{"compound": "CoCaTeO6", "space_group": "C2", "method": "r2SCAN+U and HSE06", "elastic constant C11 [GPa]": 275, "elastic constant C12 [GPa]": 107, "elastic constant C13 [GPa]": 64.0, "elastic constant C22 [GPa]": 269, "elastic constant C23 [GPa]": 62.0, "elastic constant C33 [GPa]": 134}
{"compound": "Sc2SrS4", "space_group": "Pnma", "method": "r2SCAN+SOC", "thermopower of the undoped material at 900 K assuming DOS-proportional scattering [uV/K]": -499}
{"compound": "BeZnSe2", "space_group": "Pna21", "system": "300 K", "method": "r²SCAN", "wavenumber below which vibrational modes carry 50% of the heat current [cm-1]": 48, "wavenumber below which vibrational modes carry 90% of the heat current [cm-1]": 138}
{"compound": "ordered AgInTe0.5S1.5", "space_group": "C2", "system": "holes in the valence band", "method": "HSE06+SOC", "S (600 K, doping 1e+18 cm⁻³) [uV/K]": 635, "S (600 K, doping 1e+19 cm⁻³) [uV/K]": 439, "S (600 K, doping 1e+20 cm⁻³) [uV/K]": 260, "S (600 K, doping 1e+21 cm⁻³) [uV/K]": 128}